Calculated properties

Q: What does HSE06 on r2SCAN geometries give for an O atom (bonded to 1 In, 1 Ga and 2 Zn; 3.26 Å from the defect) at interstitial H (charge -1; as H on metal; nearest metals Zn at 1.8 Å, In at 1.9 Å, Zn at 2.5 Å, In at 3.4 Å and Zn at 3.5 Å) in a-InGaZnO4 model prepared by cooling at 3 K/ps (remark: such values missed their lab check; a learned potential made the glass; usually not the lowest form at this charge; includes a lasting rearrangement of the glass)?
A: The ¹⁷O C_Q is -2.69 MHz.